Bi2SnS4 in R-3m; Meep, on r2SCAN with the gap of HSE06; extinction ratio of the wire grid at 365 nm: 48.1 dB; wire grid polarizer transmission (365 nm): 59 %
Ag2CuO4 in P-1; Meep, on r2SCAN+U; extinction ratio of the wire grid at 365 nm: 18.6 dB; wire grid polarizer transmission (365 nm): 63 %
Mo4Al3Ge5 in P3212; Meep, on r2SCAN; extinction ratio of the wire grid at 365 nm: 53.5 dB; wire grid polarizer transmission (365 nm): 59 %
Ca4Nd2Sn2CO in P4/mmm; Meep, on r2SCAN; extinction ratio of the wire grid at 365 nm: 31.3 dB; wire grid polarizer transmission (365 nm): 65 %
Re2MnCuSi5 in Imm2; Meep, on r2SCAN with the gap of HSE06; extinction ratio of the wire grid at 365 nm: 43.0 dB; wire grid polarizer transmission (365 nm): 51 %
Ta2MoSi6 in C222, gap: HSE06, wavelength: 365, period: 100, width: 30, height: 150; an index that was given by hand (remark: a lower bound, with an index that was given by hand); extinction ratio of the wire grid at 365 nm: 67.6 dB
TaMo2Si6 in I4/mmm; Meep, on r2SCAN; extinction ratio of the wire grid at 365 nm: 53.0 dB; wire grid polarizer transmission (365 nm): 56 %
MgHf3N in Pm-3m; Meep, on r2SCAN; extinction ratio of the wire grid at 365 nm: 29.1 dB; wire grid polarizer transmission (365 nm): 66 %
ScOs2B in Cmcm; Meep, on r2SCAN; extinction ratio of the wire grid at 365 nm: 48.8 dB; wire grid polarizer transmission (365 nm): 60 %
half-Heusler HfCoBi, gap: HSE06, wavelength: 365, period: 100, width: 30, height: 150; an index that was given by hand (remark: with an index that was given by hand); extinction ratio of the wire grid at 365 nm: 60.7 dB; wire grid polarizer transmission (365 nm): 58 %; n (film, λ = 365 nm): 3.97; imaginary part of the film's refractive index at 365 nm: 2.39
Li8Ag4BiSb3 in P-43m; Meep, on r2SCAN with the gap of HSE06; extinction ratio of the wire grid at 365 nm: 55.8 dB; wire grid polarizer transmission (365 nm): 56 %
WO2 in P42/mnm; Meep, on r2SCAN+U; extinction ratio of the wire grid at 365 nm: 1.1 dB; wire grid polarizer transmission (365 nm): 92 %
SrZn2Sb2 in P-3m1; Meep, on r2SCAN; extinction ratio of the wire grid at 365 nm: 42.8 dB; wire grid polarizer transmission (365 nm): 62 %
MgV2Co3Sb3 in Imm2, gap: HSE06, wavelength: 365, period: 100, width: 30, height: 150; an index that was given by hand (remark: with an index that was given by hand); extinction ratio of the wire grid at 365 nm: 56.9 dB; wire grid polarizer transmission (365 nm): 58 %; n (film, λ = 365 nm): 3.99; imaginary part of the film's refractive index at 365 nm: 2.63
Re4Os2Ir in Cmcm; Meep, on r2SCAN; extinction ratio of the wire grid at 365 nm: 46.5 dB; wire grid polarizer transmission (365 nm): 61 %
RhSbSe in P213; Meep, on r2SCAN with the gap of HSE06; extinction ratio of the wire grid at 365 nm: 45.4 dB; wire grid polarizer transmission (365 nm): 61 %